Calculated properties

compound	system	theory	remark	result
amorphous In-Zn oxide (In:Zn = 1:2)	O atom (bonded to 1 In and 3 Zn; 2.73 Å from the defect) at interstitial H (charge -1; as a hydroxyl; nearest metals Zn at 2.7 Å, In at 2.7 Å, Zn at 2.8 Å, Zn at 3.1 Å and Zn at 3.1 Å)	r2SCAN meta-GGA	such values missed their lab check; a learned potential made the glass; it may ionize in a larger cell; metals trap two of the electrons, and in HSE06 such forms are almost never as stable as charge +1; includes a lasting rearrangement of the glass	¹⁷O C_Q 3.19 MHz; quadrupolar asymmetry 0.37
In-Zn-O in the amorphous phase (In:Zn at. ratio 2:1)	O atom (bonded to 2 In and 2 Zn; 3.30 Å from the defect) at an O vacancy (charge 0; the missing O was bonded to 3 In; nearest metals In at 1.3 Å, In at 1.7 Å, In at 3.4 Å, Zn at 3.5 Å and In at 3.5 Å)	r2SCAN meta-GGA	such values missed their lab check; a learned potential made the glass; the structure isn't a minimum in HSE06; it may ionize in a larger cell; includes a lasting rearrangement of the glass	¹⁷O C_Q -2.33 MHz; quadrupolar asymmetry 0.16
Ga-Zn-O in the amorphous phase (Ga:Zn at. ratio 1:1)	O atom (bonded to 2 Ga and 1 Zn at 1.81 to 2.09 Å), pristine, quenched model 4	r2SCAN with semicore states	such values missed their lab check; a learned potential made the glass; the sign means little, as η is near 1	¹⁷O C_Q -4.44 MHz
Ga-Zn-O in the amorphous phase (Ga:Zn at. ratio 1:2)	O atom (bonded to 1 Ga and 3 Zn; 3.11 Å from the defect) at interstitial H (charge -1; as a hydroxyl; nearest metals Ga at 2.3 Å, Zn at 2.4 Å, Ga at 2.6 Å, Ga at 2.7 Å and Zn at 2.8 Å)	HSE06 on r2SCAN geometries	such values missed their lab check; a learned potential made the glass; it may ionize in a larger cell; metals trap two of the electrons, and in HSE06 such forms are almost never as stable as charge +1; the sign means little, as η is near 1	¹⁷O C_Q -1.00 MHz
In-Zn-O in the amorphous phase (In:Zn at. ratio 5:1)	O atom (bonded to 3 In; 3.96 Å from the defect) at an O vacancy (charge +2; the missing O was bonded to 4 In; nearest metals In at 2.2 Å, In at 2.2 Å, In at 2.4 Å, In at 2.4 Å and In at 3.0 Å)	LAK on r2SCAN geometries	such values missed their lab check; a learned potential made the glass	¹⁷O C_Q 5.45 MHz
amorphous In-Ga-Zn oxide (In:Ga:Zn = 5:1:6)	O atom (bonded to 1 In, 1 Ga and 1 Zn; 3.99 Å from the defect) at interstitial H (charge -1; as H on metal; nearest metals Zn at 1.6 Å, Zn at 1.9 Å, In at 2.0 Å, Zn at 2.2 Å and In at 3.4 Å)	HSE06 on r2SCAN geometries	such values missed their lab check; a learned potential made the glass; usually not the lowest form at this charge	¹⁷O C_Q 4.64 MHz
In-Ga-O in the amorphous phase (In:Ga at. ratio 1:5)	O atom (bonded to 1 In and 2 Ga; 3.59 Å from the defect) at interstitial H (charge +1; as a hydroxyl; nearest metals Ga at 2.4 Å, Ga at 2.5 Å, Ga at 2.6 Å, Ga at 3.0 Å and Ga at 3.4 Å)	HSE06 on r2SCAN geometries	such values missed their lab check; a learned potential made the glass	¹⁷O C_Q 6.23 MHz
In-Ga-Zn oxide (amorphous, 2:3:1 metal atomic ratio)	O atom (bonded to 2 Ga and 2 Zn at 1.88 to 2.06 Å), pristine, quenched model 5	LAK on r2SCAN geometries	such values missed their lab check; a learned potential made the glass	¹⁷O C_Q 1.23 MHz